Calculated properties

r2SCAN gives β-Mg2P2O7 [C2/m] an EFG Vzz (Mg) of 1.81 ×10²¹ V/m², a Mg-site field-gradient asymmetry parameter of 0.09, a Mg NQCC (absolute value) of 8.69 MHz, a highest pure quadrupole resonance frequency of magnesium of 2.60 MHz, an EFG Vzz (P) of 6.82 ×10²¹ V/m² and a P-site field-gradient asymmetry parameter of 0.05.

r2SCAN predicts that TiFe2Pd9 [P4/mmm, no. 123] has a cell volume per atom of 14.5 Å3/atom.

r2SCAN gives FeNi2PtN [P4/mmm, no. 123] a saturation magnetization of 0.91 T and a spin polarization ratio at the Fermi level of -56 %.

r²SCAN+U+rVV10 predicts that K2MoOCl5 [Pnma] has an average Bader volume per K atom of 20.8 Å3, an average Bader volume per Mo atom of 11.3 Å3, an average Bader volume per O atom of 17.2 Å3 and an average Bader volume per Cl atom of 29.7 Å3.

r2SCAN gives MgAg2Ga2 [C2/m, no. 12] a L* (CIELAB colour) of 90, a CIELAB a* of -1, a b* coordinate in CIELAB colour space of 2 and a C* value in CIELAB color space of 2.

HSE06 predicts that La2Ni4BiAs3 [P-4m2, no. 115] has a calculated E_gap of 0.00 eV.

r2SCAN predicts that Bi2Si3O9 [P63/m, no. 176] has a K/G of 1.26, a P-wave velocity VP of 4.64 km/s, a transverse sound velocity of 2.88 km/s, a vm of 3.17 km/s, a Debye temperature of 394 K and a minimum phonon thermal conductivity of 1.0 W/(m K).

r2SCAN gives Cs4WF10 [I4, no. 79] an EFG Vzz (Cs) of 8.29 ×10²¹ V/m², a Cs-site field-gradient asymmetry parameter of 0.65, a Cs NQCC (absolute value) of 0.687 MHz, a highest pure quadrupole resonance frequency of cesium of 0.141 MHz, an EFG Vzz (W) of 22.3 ×10²¹ V/m² and a W-site field-gradient asymmetry parameter of 0.00.